Simulation summary

With PBE0-D3(BJ)//ωB97X-D3(BJ), we obtain for gas-phase SiH₃⁺ formation via e⁻ + Si(SiH₃)Cl → SiCl + SiH₃⁺ + 2e⁻ (remark: not checked against measurements) a thermodynamic energy threshold E_thr at 0 K of 10.60 eV.